First-principles data

Compound  Space group  Case  Method  Remark  Result
Ga$_2$GeTe(211) surface  I$\bar{4}$2d, #122  -  r2SCAN+rVV10  -  surface energy 0.8 J/m2
Ca$_2$Sn$_3$O$_8$  C2/m, #12  -  DFT (r2SCAN)  -  depth of the self-trapped hole's level 1.94 eV; hole self-trapping energy 0.838 eV
BaPtSi$_2$  Pmmn, #59  -  DFT (r2SCAN)  -  bulk modulus 74 GPa
YSb3S6  P21/m  -  r2SCAN+rVV10  -  energy of formation -0.8 eV/atom
orthorhombic MgGeN2  Pna21  (010) surface  r2SCAN+rVV10  -  semilocal electron affinity 2.62 eV; semilocal ionisation energy 5.96 eV
Ti$_3$Sn$_7$O$_{20}$  Cmmm, #65  -  an optimally tuned hybrid (PBE-based, with a spin-orbit correction)  -  calculated excess of the least direct gap over the band gap, by the optimally tuned hybrid 0.00 eV
Cs3As2Br9  P-3m1  -  r2SCAN+rVV10  -  elongation of the equilibrium shape 1; flatness of the equilibrium shape 1.28; share of the equilibrium shape on its main form of face 41 %; mean surface energy of the equilibrium shape 0.19 J/m²; formation energy of a 5 nm particle -1.187 eV per atom
ScMn$_6$Sn$_6$(0001) surface  P6/mmm, #191  -  DFT (r2SCAN)  -  adsorption energy of H by r2SCAN -0.33 eV; adsorption energy of S by r2SCAN -1.59 eV; adsorption energy of H less that of S by r2SCAN 1.26 eV
Hg$_2$CdSeS$_2$(100) surface  Cm, #8  -  DFT (r2SCAN)  -  surface energy 0.2 J/m2
ErPaO$_4$  P4/mmm, #123  -  hybrid DFT (HSE06)  4f levels left out  calculated least direct gap 4.36 eV
Sr$_2$Au$_3$Zn$_5$  Ibam, #72  -  DFT (r2SCAN)  -  net moment 0.0 μB/atom
LiInSiSe$_4$  I$\bar{4}$, #82  -  r2SCAN+rVV10  -  net moment 0.0 μB/atom
ordered In$_{0.75}$Al$_{1.25}$O$_3$  Ia$\bar{3}$d, #230  -  hybrid DFT (HSE06)  -  volume 10 Å³/atom
Ba5PbBi2  Cmcm  -  DFT (r2SCAN)  -  volume 46 Å³/atom
CuSbSe  Pmn2$_1$, #31  -  hybrid DFT (HSE06)  -  calculated band gap 0.0 eV
Pd$_4$Cu$_5$Ge  P4/m, #83  -  DFT (r2SCAN)  -  energy of formation -0.2 eV/atom
SrMg$_2$O$_3$  Immm, #71  -  PBE0  -  energy of formation -2.7 eV/atom
LiPdPb$_4$  I4/mcm, #140  -  r2SCAN+rVV10  -  density 10.71 g/cm³; energy above competing phases 9 meV/atom; cohesive energy 3.29 eV/atom; states at Fermi level 0.39 per eV per atom
beta-gadolinium molybdate  P$\bar{4}$2$_1$m, #113  -  DFT (r2SCAN)  the magnetic order is undecided  largest atomic moment 6.86 μB; magnetisation 0.00 T; lead of parallel spins over the best other order 0.0 meV per magnetic atom
Sr$_3$PbCl$_8$  I4/mmm, #139  -  DFT (r2SCAN)  -  shear modulus 14 GPa; Young's modulus 38 GPa
TiO(SO4)  C2/c  -  an optimally tuned hybrid (PBE-based)  -  calculated excess of the least direct gap over the band gap, by the optimally tuned hybrid 0.00 eV; tuned share of exact exchange at short range 20.0 %; spread of the Wannier function that it's tuned on 1.21 Å²
Sr$_2$MnSbO$_6$  I4/m, #87  -  r2SCAN+U  -  energy of formation -2.5 eV/atom
Ho$_2$Ni$_2$In  P4/mbm, #127  -  DFT (r2SCAN)  -  bulk modulus 92 GPa
Ca$_7$AlIr$_{16}$O$_{48}$  Cm, #8  -  DFT (r2SCAN)  the magnetic order is undecided  net moment 0.0 μB/atom